DFT results

| Compound | Space group | System | Functional | Remark | Result |
|---|---|---|---|---|---|
| GaLi₂ScSe₂Te₂ | No. 1 | - | PBEsol | - | hole mass (harmonic mean over directions) 0.614 m_e |
| C22H12S2 | P21 | at 4 GPa | rVV10 | - | hole mass (harmonic mean over directions) 1.769 m_e |
| C₆CoCs₂LiN₆ | No. 225 | - | WC | - | hole mass (harmonic mean over directions) 4.208 m_e |
| GaNbO₆Pb₂ | No. 225 | - | LDA | - | hole mass (harmonic mean over directions) 0.456 m_e |
| AlAsIn₂P₂ | No. 156 | +1.6% biaxial strain in the (0001) plane | r²SCAN | - | hole mass (harmonic mean over directions) 0.202 m_e; energy relative to the unstrained cell 5.721 meV/atom; mean in-plane stress, positive in tension 2.287 GPa |
| O₈PtSe₂ | No. 12 | - | r2SCAN+rVV10 | - | hole mass (harmonic mean over directions) 2.735 m_e; shear modulus (Hill average) 9.22 GPa; Young's modulus (Hill average) 24.70 GPa; Poisson's ratio (Hill average) 0.339 |
| C₃₀H₂₀ | No. 2 | at 1 GPa | r2SCAN+D3(BJ) | doubtful | hole mass (harmonic mean over directions) 6.116 m_e |
| N | No. 194 | -1% biaxial strain in the (0001) plane | TASK | doubtful | hole mass (harmonic mean over directions) 3.555 m_e |
| C₅H₃Cl₂HgI₂As | No. 15 | - | rVV10 | - | hole mass (harmonic mean over directions) 0.742 m_e |
| delafossite CuInO2 | R-3m | +4.5% shear strain between [1-100] and [11-20] | HLE16 | doubtful | hole mass (harmonic mean over directions) 3.140 m_e |
| Ag2SiO3 | P212121 | -1.6% uniaxial strain along [010] | r²SCAN | - | hole mass (harmonic mean over directions) 2.104 m_e; energy relative to the unstrained cell 0.473 meV/atom; uniaxial stress, positive in tension -0.617 GPa |
| ordered Hf₀.₁₂₅Ti₀.₈₇₅O₂ | No. 1 | +2% uniaxial strain along [001], other dimensions held | GFN1-xTB (tight binding) | - | hole mass (harmonic mean over directions) 2.715 m_e; energy relative to the unstrained cell 2.676 meV/atom; uniaxial stress, positive in tension 4.316 GPa |
| Al₄B₂InN₇ | No. 160 | - | r²SCAN | - | hole mass (harmonic mean over directions) 0.763 m_e |
| AgAs₂Te₂Y₃ | No. 115 | - | r²SCAN | - | hole mass (harmonic mean over directions) 0.951 m_e |
| ordered K₂LiAl₀.₅Ga₀.₅P₂ | No. 23 | at 6 GPa | PBEsol | - | hole mass (harmonic mean over directions) 0.839 m_e |
| SeOH2 | Pca21 | at 6 GPa | r2SCAN+D3(BJ) | doubtful | hole mass (harmonic mean over directions) 1.279 m_e |